With SevenNet-0 (machine-learned potential), we obtain for SrGeP₂ (No. 122) a lowest q = 0 optical phonon frequency ν_opt (minus sign if imaginary) of 30.56 cm-1.
Calculations on NiCo₂Ge₂ (No. 156) with PBEsol yield a bulk modulus B of 193 GPa.
Calculations on PdAlTe₄ (No. 12) (-2.4% biaxial strain in the (001) plane, other dimensions held) with r²SCAN+SOC yield a theoretical E_gap of 0.0 eV.
Calculations on Al3InSe4 (Pm-3m) (-0.8% uniaxial strain along [110]) with HSE06 yield an elastic strain energy of 0.213 meV per atom and an axial stress under uniaxial loading (tensile positive) of -0.490 GPa.
Calculations on Hg2ZnSeTe2 (Imm2) (-1.2% uniaxial strain along [100]) with PET-OMAD-S (machine-learned potential) yield an elastic strain energy of 0.538 meV per atom and an axial stress under uniaxial loading (tensile positive) of -0.492 GPa.
Calculations on WPt₅ (No. 189) (+1% uniaxial strain along [1-100]) with OFR2 yield a V/N of 15 Å^3/atom.
Calculations on Hf₄ZrRh (No. 123) with PBEsol yield a bulk modulus B of 124 GPa.
With HSE06, we obtain for Pd8CuAu (Cmmm) a V/N of 15 Å^3/atom.